Computed values

At the r2SCAN level, orthorhombic Al2B2Cr2Ir (space group Cmmm) shows a mean spins with what they induce (Cr) of 0.40 μB.
At the r2SCAN level, tetragonal Ga2Ir2MnNiTi2 (space group P-4m2) shows a mean spins with what they induce (Mn) of 2.55 μB.
At the r²SCAN+rVV10 level, elpasolite Br6Cs2GdLi shows a mean spins with what they induce (Gd) of 7 μB.
According to r2SCAN, monoclinic Bi4FeS7 (space group C2/m) has a mean spins with what they induce (Fe) of 4 μB.
According to r2SCAN, LiTiCoH6 (space group F-43m) has a mean spins with what they induce (Ti) of 1.36 μB and a mean spins with what they induce (Co) of 0.62 μB.
According to r²SCAN+U, triclinic CrGaMn2O6 (space group P1) has a mean spins with what they induce (Cr) of 3 μB.
According to r2SCAN, orthorhombic AgF5Pd (space group Immm) has a mean spins with what they induce (Ag) of 0.35 μB.
According to r2SCAN, tetragonal NiPdV2 (space group P4/mmm) (remark: With all its spins parallel, the crystal lies 33 meV per spin above this order in r2SCAN, which is far less than in the model. So its spins don't follow the model, and none of these values can be relied on) has a mean spins with what they induce (V) of 1.8 μB.
At the r²SCAN+rVV10 level, monoclinic MnSe6Sn5 (space group C2/m) shows a mean spins with what they induce (Mn) of 5 μB.
At the r2SCAN level, orthorhombic Te3V (space group Cmcm) shows a mean spins with what they induce (V) of 0.69 μB.
At the r2SCAN level, orthorhombic CuMg2O3 (space group Immm) shows a mean spins with what they induce (Cu) of 0.75 μB.
According to r2SCAN, NiIr2O6 (space group P42/mnm) has a mean spins with what they induce (Ni) of 1.69 μB.
At the r2SCAN level, cubic CrRu2Si (space group Fm-3m) shows a mean spins with what they induce (Cr) of 2.06 μB.
At the r²SCAN+U level, Tl3Cd2MnF9 (space group P-3m1) shows a mean spins with what they induce (Mn) of 5 μB.
According to r2SCAN, tetragonal AgCa2FeO3Se (space group P4/nmm) has a mean spins with what they induce (Fe) of 4.7 μB.
According to r²SCAN+U, trigonal nickel metavanadate (NiV2O6) (space group P-31m) (remark: Some of its fitted couplings may be false, so none of these values can be relied on) has a mean spins with what they induce (Ni) of 2 μB.